Simulation summary

Q: What does rev-vdW-DF2 give for the band of the scissor of SiH2 bonded to two Si (one mode per cell) at the reacting site after the step SiH2(g) → SiH2* (at the two atoms of one dimer (bare Si and bare Si)) on bare Si(001)-2×1 (simulation cell of 2.4 nm²) (remark: not checked against measurements; the product may have lower forms)?
A: The infrared intensity (per cell, field normal to the surface) is 58 km/mol.

Q: What does r²SCAN+rVV10 give for the band of the Si-O stretch of O bonded to Mo and Si (one mode per cell) at the reacting site after the step O-H* + Mo(NtBu)2(NMe2)2 → O-Mo(NtBu)2(NMe2)* + HNMe2 on Q³ α-cristobalite SiO$_{2}$(101) surface (4.9 SiOH nm⁻²) (simulation cell of 1.6 nm²) (remark: not checked against measurements; the product may have lower forms)?
A: The infrared intensity (per cell, field normal to the surface) is 360 km/mol.